{"compound": "Ta₃B₀.₅Ga₁.₅", "space_group": "P4/mbm, tetragonal", "system": "randomly substituted solid solution", "method": "r²SCAN", "mixing energy per atom (ΔE_mix) [meV atom⁻¹]": 64.4, "mixing enthalpy interaction parameter [eV per shared site]": 0.858, "density [g/cm3]": 14, "relative volume deviation from Vegard's law [%]": 0.6}
{"compound": "Hf₀.₇₃₃Mg₀.₂₆₇Rh", "space_group": "Pm3̄m, cubic", "system": "randomly substituted solid solution", "method": "r²SCAN", "remark": "The cell didn't keep the structure that is given, since it was strained by 5%, so its values are those of a distorted form", "mixing energy per atom (ΔE_mix) [meV atom⁻¹]": -124.4, "mixing enthalpy interaction parameter [eV per shared site]": -1.272, "density [g/cm3]": 11.96, "relative volume deviation from Vegard's law [%]": 1.2}
{"compound": "Ca₀.₅Sr₀.₅Ni₄O₈", "space_group": "R3̄m, rhombohedral", "system": "randomly substituted solid solution", "method": "r²SCAN+U", "mixing energy per atom (ΔE_mix) [meV atom⁻¹]": 2.5, "mixing enthalpy interaction parameter [eV per shared site]": 0.130, "net spin moment m_s [μ_B/atom]": 0.00, "density [g/cm3]": 4.41, "relative volume deviation from Vegard's law [%]": 0.0}
{"compound": "BaRuCrAs₂", "space_group": "I4/mmm, tetragonal", "system": "randomly substituted solid solution", "method": "r²SCAN", "mixing energy per atom (ΔE_mix) [meV atom⁻¹]": 45.9, "mixing enthalpy interaction parameter [eV per shared site]": 0.459, "density [g/cm3]": 6.62, "relative volume deviation from Vegard's law [%]": 0.1}
{"compound": "SrRhIr", "space_group": "Fd3̄m, cubic", "system": "randomly substituted solid solution", "method": "r²SCAN", "mixing energy per atom (ΔE_mix) [meV atom⁻¹]": -4.4, "mixing enthalpy interaction parameter [eV per shared site]": -0.027, "net spin moment m_s [μ_B/atom]": 0.18, "density [g/cm3]": 11.14, "relative volume deviation from Vegard's law [%]": 0.0}
{"compound": "Cd0.625Mg0.375GeAs2", "space_group": "I-42d", "system": "random alloy", "method": "r²SCAN+rVV10", "mixing energy per atom (ΔE_mix) [meV atom⁻¹]": -0.3, "mixing enthalpy interaction parameter [eV per shared site]": -0.005, "density [g/cm3]": 5.07, "relative volume deviation from Vegard's law [%]": 0.0}
{"compound": "Ag₀.₇₄₆Al₀.₂₅₄", "space_group": "Fm3̄m, cubic", "system": "randomly substituted solid solution", "method": "r²SCAN", "mixing energy per atom (ΔE_mix) [meV atom⁻¹]": -25.1, "mixing enthalpy interaction parameter [eV per shared site]": -0.133, "density [g/cm3]": 8.67, "relative volume deviation from Vegard's law [%]": -1.2}
{"compound": "ZnSnSb₁.₅As₀.₅", "space_group": "I4̄2d, tetragonal", "system": "randomly substituted solid solution", "method": "r²SCAN+rVV10", "mixing energy per atom (ΔE_mix) [meV atom⁻¹]": 13.5, "mixing enthalpy interaction parameter [eV per shared site]": 0.144, "density [g/cm3]": 5.70, "relative volume deviation from Vegard's law [%]": 0.0}